First-principles data

Crystal, Space group, Functional, E_f [eV/atom]
Hg₆(PF₆)Te₄F₃, R3̄, r2SCAN, -1.50
LiBeGe, P6̄m2, PBE, -0.08